near-interfacial silicon vacancy in a SiO₂/Si₀.₇₅Ge₀.₂₅ heterostructure ((110) orientation, Si₀.₇₅Ge₀.₂₅ strained in plane to match silicon), 4.5 Å deep in Si₀.₇₅Ge₀.₂₅ from interface 2, site coordinated by 1 Ge and 3 Si
functional: DFT-HSE06
remark: one site in one model; a broken-symmetry spin state; this method missed its lab check
Et − Ev (0/-1), Si₀.₇₅Ge₀.₂₅: 0.43 eV
thermodynamic transition level (0/-1), energy below the conduction band edge of Si₀.₇₅Ge₀.₂₅: 0.47 eV
Fermi level above the amorphous SiO₂ VBM at which charge states 0 and -1 have equal formation energy: 4.29 eV
Ec − E(0/-1), amorphous SiO₂: 3.19 eV

Si vacancy close to the interface of a Si₀.₇₅Ge₀.₂₅ epilayer pseudomorphically strained to Si(001), 3.4 Å deep on the Si side of interface 1, 4 Si bonds at the site
functional: TASK
remark: one site in one model; the same calculation in HSE06 missed its lab check
Et − Ev (-1/-2), Si₀.₇₅Ge₀.₂₅: 0.42 eV